Computed values

## TbFeN2 (P4/mmm)
PBEsol, harmonic results
lowest optical phonon at Γ (negative if imaginary) by PBEsol: 159 cm⁻¹
highest phonon at Γ without the LO shift by PBEsol: 651 cm⁻¹
lowest phonon among the waves that double the cell (negative if imaginary) by PBEsol: 64 cm⁻¹
most imaginary phonon (negative, or 0 if there is none) by PBEsol: 0 cm⁻¹
top of the phonon spectrum by PBEsol: 843 cm⁻¹
mean phonon frequency by PBEsol: 338 cm⁻¹

## Li2PdI6 (No. 12)
r²SCAN+rVV10 results
remark: without LO-TO splitting
top optical phonon: 312 cm⁻¹

## CsRb2LuF6 (P21/c)
r²SCAN, of the electrons alone, at long wavelengths results
refractive index: 1.433
birefringence: 0.007

## Rh3CdIn2 (P4/mmm)
DFT-r2SCAN results
energy of formation: -0.44 eV per atom

## copper monotelluride (No. 216), compare: structure
PBEsol against the same structure results
energy in PBEsol above the lower structure in its try's report: 71 meV per atom

## Na2(ClO4)Cl (No. 129)
DFT-r2SCAN results
static permittivity: 4.9

## CsCuMgS2 (No. 119)
DFT-r2SCAN results
net moment: 0.00 μB per atom

## double perovskite Ba2CaTeO6
DFT-r2SCAN results
energy of formation: -2.65 eV per atom

## AgHg2GaTe4 (No. 31)
r²SCAN with spin-orbit coupling results
Rashba coefficient of the conduction edge in r2SCAN: 0.96 eV Å
share of the conduction edge's spins on one axis in r2SCAN: 74 %
overall share of the conduction edge's spins on one axis in r2SCAN: 74 %
valley splitting of the valence edge in r2SCAN: 0.000 meV

## SrSb (No. 194), gap: own, wavelength: 589, thickness: 500
r²SCAN with independent particles and r²SCAN's gap, where absorption reaches 1 per μm results
photon energy at which absorption reaches 1 per μm: 0.52 eV

## Ca4P2O (No. 139)
DFT-HSE06 results
theoretical band gap: 2.04 eV

## Ca2SnGeTe4 (No. 8)
DFT-r2SCAN results
remark: without LO-TO splitting
top optical phonon: 172 cm⁻¹

## cesium zirconate (No. 63)
r²SCAN+rVV10 results
volume: 21.3 Å³ per atom

## SrCu2S2 (No. 139)
DFT-r2SCAN results
share of the other modes' expansion at 300 K that stiffening modes cancel, by r2SCAN: 0.0 %

## LiBiSe2 (No. 227)
DFT-r2SCAN results
energy of formation: -0.82 eV per atom

## CaRe2O8 (P-3m1)
DFT-r2SCAN results
theoretical band gap: 4.63 eV

## KLi2FeF6 (No. 146)
r²SCAN+U results
remark: the magnetic order is undecided
net moment: 0.50 μB per atom

## KLiZnSe2 (I-4m2)
r²SCAN, of the electrons alone, at long wavelengths results
birefringence: 0.168

## WGe2 (Pnma)
DFT-r2SCAN results
energy of formation: 0.07 eV per atom

## strontium triarsenide (No. 12)
r²SCAN+rVV10 results
density: 5.19 g/cm³
energy above competing phases: -50 meV/atom
cohesive energy: 3.53 eV/atom
states at Fermi level: 0.06 per eV per atom

## CsHTe (P4/nmm)
r²SCAN+rVV10 results
volume: 33.6 Å³ per atom

## thallium(I) arsenate (No. 173)
DFT-r2SCAN results
theoretical band gap: 2.89 eV

## In4S5 (No. 6)
DFT-HSE06 results
net moment: 0.00 μB per atom

## La2Cu2Pb (No. 127)
DFT-r2SCAN results
net moment: 0.00 μB per atom